{"compound": "rutile SnO2", "system": "Fe at the Sn position, charge +1, 3 unpaired electrons, no free-carrier scattering, 1e20 defects/cm³, averaged over directions", "method": "HSE06 (partly with r²SCAN force constants) + T-matrix and Boltzmann transport", "remark": "the same calculation in r2SCAN missed its lab check on dopants that give free carriers; the defect's scattering is probably a little low; leaves out scattering by the defect's spin or reorientation; the change in the bonds probably reaches beyond the atoms calculated", "phonon thermal conductivity k_ph at 300 K for a Casimir length of 20 nm [W/mK]": 10.6, "phonon thermal conductivity k_ph at 300 K for a Casimir length of 100 nm [W/mK]": 19.0, "phonon thermal conductivity k_ph at 300 K for a Casimir length of 1000 nm [W/mK]": 29.7}
{"compound": "cubic TiN", "space_group": "Fm-3m", "system": "[010] step on the (100) surface, unreconstructed, one layer high, from the vicinal (501) surface with terraces 10.5 Å wide", "method": "RPBE on rescaled PBEsol geometries", "remark": "the same calculation in r2SCAN+rVV10 missed its lab check", "ledge formation energy per edge repeat unit [meV]": 819, "step line energy [meV/Å]": 191.4}
{"compound": "gaseous TeHPh", "system": "name: hydrido(phenyl)tellurium", "method": "B2GP-PLYP-D3(BJ)//ωB97X-D3(BJ)", "remark": "not checked against measurements; the ion is at best metastable", "EA_ad [eV]": -0.14, "VDE (anion) [eV]": 0.55}
{"compound": "rhombohedral BaTiO3", "space_group": "R3m", "system": "Al at the Ti position, with the pure elements as reservoirs", "method": "rev-vdW-DF2 with HSE06 band edges", "remark": "not checked against measurements", "formation energy with the Fermi level at midgap [eV]": 2.15, "ground-state defect charge for E_F − E_V = E_g/2 [e]": -1}